Computed values

Crystal  Symmetry  System  Functional  Remark  Result
HfZrO4  P21, No. 4  palladium interstitial (Pd(i)), an ordered alloy  DD-RSH-CAM  -  nearest-neighbour Pd–O distance, charge state +4 1.93 Å; nearest-neighbour Pd–O distance, charge state +2 1.94 Å; nearest-neighbour Pd–O distance, charge state +1 2.05 Å; nearest-neighbour Pd–O distance, charge state 0 2.15 Å; nearest-neighbour Pd–Zr distance, charge state -3 2.38 Å; nearest-neighbour Pd–Zr distance, charge state -4 2.35 Å
near-interfacial N_Si defect with H incorporated in HfO2-on-Si(001)  -  1.8 Å into the Si from interface 1, the upper (001) face of Si against HfO2  r2SCAN  one site in one model; includes a wider rearrangement of the stack; its depth differs with its charge; not checked against measurements  energy gain on capture of a free H atom (positive if bound) without change of the charge state 0 4.79 eV; Eb vs. free H atom (EF = EV of Si, positive if bound) 3.75 eV; binding energy relative to an isolated H atom with the Fermi level at Si midgap (positive = bound) 3.37 eV; binding energy Eb with respect to a free H atom (EF at the Si CBM, Eb > 0 if bound) 2.99 eV
the reaction Rh(EtCp)(cod)* + O* → Rh(cod)* + cyclo[C(CH2CH3)CH(O)CHCHCH]* on Rh(100)  -  cod: 1,5-cyclooctadiene  harmonic transition-state theory on r2SCAN+rVV10//rev-vdW-DF2  the same calculation in rev-vdW-DF2 missed its lab check on barriers; an adsorbed state has a lower form, perhaps behind a barrier; only an estimate, as no saddle converged  200 °C forward rate constant per site at unit coverages, log10(k/s⁻¹) 5.2; 300 °C forward rate constant per site at unit coverages, log10(k/s⁻¹) 6.6; 400 °C forward rate constant per site at unit coverages, log10(k/s⁻¹) 7.5
reaction Al(MeCp)(CH3)2* → Al(MeCp)(CH3)* + CH3* on Al-terminated D023-ZrAl3(110)  -  -  harmonic transition-state theory on rev-vdW-DF2  this method missed its lab check on barriers; no saddle was found on the path  log10 k_fwd (s⁻¹) at 200 °C 13.0; log10 k_fwd (s⁻¹) at 300 °C 13.0; log10 k_fwd (s⁻¹) at 400 °C 13.1; base-10 logarithm of the per-site reverse rate constant in s⁻¹ at 300 °C and unit coverages 10.8; log10 of the reactive sticking coefficient at 300 °C 0.0
clean GaN(10-10) surface  -  ordered monolayer of the carboxylic acid C12H24O3 (R-COOH → RCOO* + H*, R = 11-hydroxyundecyl, H* on a surface anion), 2.43 molecules per nm², 2 per cell  BEEF-vdW on rev-vdW-DF2 geometries  this kind of calculation missed its lab check; such changes were mostly too negative  work function change upon coating (vacuum level shift, no band bending) -1.31 eV
a single In adatom on bare RuAl(110)  -  -  transition-state theory on RPBE with rev-vdW-DF2's prefactor  the same calculation in r2SCAN+rVV10 missed its lab check on barriers  hopping rate per path in the easiest direction at 25 °C 5.1e+08 s⁻¹; hopping rate per path in the easiest direction at 100 °C 3e+09 s⁻¹; hopping rate per path in the easiest direction at 250 °C 2.3e+10 s⁻¹; hopping rate per path in the easiest direction at 400 °C 7.2e+10 s⁻¹
TaN  P-62m  Al migration by the vacancy mechanism, on Ta's site, paired with a vacancy of Ta, rich limits set by the pure elements or spontaneous vacancies, ignoring other compounds  optB86b-vdW on r2SCAN geometries  the same calculation in r2SCAN missed its lab check; may not be converged with the cell's size; diffusion in real samples may be far faster  diffusion activation energy at the equilibrium vacancy concentration under Ta-rich conditions 6.83 eV; diffusion activation energy at the equilibrium vacancy concentration under N-rich conditions 4.15 eV
zircon (ZrSiO4)  -  fluorine-on-oxygen substitution (F(O)), charge 0, spin 1/2, about Cs symmetry, nucleus: O with 1 Si at 1.63 Å and 2 Zr at 2.20 to 2.26 Å, 2.26 Å from the atom with the most spin  r2SCAN on HSE06 geometries  this charge is never the stable one; in a test radical the isotropic part was over 25% off the all-electron value  isotropic ¹⁷O HFCC 2.23 MHz; A_dip(¹⁷O) (A∥ = A_iso + 2A_dip) -0.62 MHz